DFT results

compound; system; functional; remark; result
oxygen vacancy near the a-Al2O3/a-InGaZn4O7 interface; at a depth of 5.0 Å in amorphous InGaZn4O7 from interface 1, with 1 Ga and 3 Zn nearest neighbors; DFT-r2SCAN; "one site in one model; a metastable level in HSE06; the glass itself may hold the carrier; includes a wider rearrangement of the stack; the same calculation in HSE06 missed its lab check"; thermodynamic charge-state transition energy (+1/0) measured from the valence band top of amorphous InGaZn4O7 0.35 eV
defect complex of an oxygen vacancy and an added nitrogen atom near the a-HfO2/a-InGaZn4O7 heterointerface; depth in a-InGaZn4O7 = 1.8 Å, relative to interface 1; TASK; "one site in one model; includes a wider rearrangement of the stack; the same calculation in HSE06 missed its lab check"; thermodynamic charge-state transition energy (+3/-1) measured from the valence band top of amorphous InGaZn4O7 1.20 eV